DFT results

With rev-vdW-DF2, we obtain for the reaction Mo((CH3)3CN)2(N(CH3)2)(NH3)* → Mo((CH3)3CN)2(N(CH3)2)* + NH3* on Mo/N-terminated β-Mo2N(001) (remark: this method missed its lab check; the program warned about an electronic state; the barrier may be too low, as DFT didn't follow the whole path) a forward activation barrier from the adsorbed reactant of 0.13 eV. With rev-vdW-DF2, we obtain for CH2CHOH* → CH2COH* + H* on Ir(111) (remark: this method missed its lab check) a forward activation barrier from the adsorbed reactant of 0.39 eV and an apparent activation energy relative to the gas-phase reactant of -1.13 eV.